First-principles data

Ta2GaC MAX phase, ε = +1% along [0001], all other strain components zero by PBEsol -> electronic density of states near the Fermi level (within about 0.2 eV) 0.391 states/eV per atom
monoclinic C2SiN4 (Pm) by PBEsol -> average volume per atom 7.5 Å³/atom
rhombohedral BaHfNCl (R3m) by PET-MAD-S 1.6 (machine-learned potential) -> elastic modulus C44 31.77 GPa, Poisson's ratio ν_H in the Hill approximation 0.222, longitudinal wave velocity of the polycrystalline aggregate 3.988 km s⁻¹, polycrystalline shear wave velocity 2.385 km s⁻¹, Θ_D (elastic) 289.8 K
monoclinic Ge3SiO8 (P2), -1% biaxial strain parallel to (001) by PBE (remark: doubtful) -> reciprocal of the direction-averaged inverse hole effective mass 0.914 m0
orthorhombic Ta-Nb-Mo compound TaNbMo2 (Cmm2) by PBEsol -> average volume per atom 16.4 Å³/atom
rhombohedral lanthanum yttrium gallium oxide (LaYGa2O6) (R32) by HSE06 -> calculated electronic band gap 5.22 eV
CaMg4Ta (P-6m2) by revPBE -> average volume per atom 24.9 Å³/atom
orthorhombic gadolinium palladium nickel boride (Gd3Pd2Ni11B2) (Cmmm) by PBE+U -> average volume per atom 13.6 Å³/atom